First-principles data

compound & symmetry & system & method & remark & result \\
\hline
KInS2 & R3m & - & DFT (r2SCAN) & - & Voigt–Reuss–Hill shear modulus 26.11 GPa; Hill-averaged Young's modulus 66.63 GPa; elastic tensor component C$_{11}$ 89.77 GPa; elastic tensor component C$_{12}$ 40.17 GPa; elastic tensor component C$_{13}$ 23.26 GPa \\
Ge3Sn3C2 & R3m & - & BEEF-vdW & - & V/N 21 Å^3/atom \\
Ti$_{2}$Ru$_{2}$NiCuAl$_{2}$ & P$\bar{4}$m2 & - & SevenNet-l3i5 (machine-learned potential) & - & elastic tensor component C$_{44}$ 47.68 GPa; Hill-averaged Poisson ratio 0.428; speed of sound (longitudinal, polycrystalline) 5.560 km/s; isotropic aggregate V$_{S}$ 1.968 km/s; Debye temperature from elastic wave velocities 278.0 K \\
wolframite-type NiMoO4 & P2/c & +1% biaxial strain in the (010) plane & HSE12s & not the ground state & magnetic moment 0.3 μ_B/atom \\